First-principles data

Q: What does r2SCAN give for Sc4P3(01-15) in R-3m, rhombohedral?
A: The electron work function is 3.5 eV.

Q: What does r2SCAN give for RuZrB(20-21) in P-62m, hexagonal?
A: The electron work function is 3.9 eV.

Task: estimate the r2SCAN result for AlLu3N(110) in Pm-3m, cubic.
Answer: electron work function 2.9 eV

Task: estimate the PBEsol result for Pt3CsS4(0001) in P6/mmm, hexagonal.
Answer: electron work function 4.0 eV

Q: What does r2SCAN give for Ta4C3As2(0001) in P-3m1, trigonal?
A: The electron work function is 5.1 eV.

Q: What does r2SCAN give for the (010) surface of Cu2NiIn in Cmcm (no spin)?
A: The electron work function is 4.5 eV.

Q: What does r2SCAN+rVV10 give for the (112) surface of RhCuAl2 in Cmme?
A: The electron work function is 4.7 eV.

Task: estimate the r2SCAN result for the (111) surface of L12 VAl3 in Pm-3m.
Answer: electron work function 4.5 eV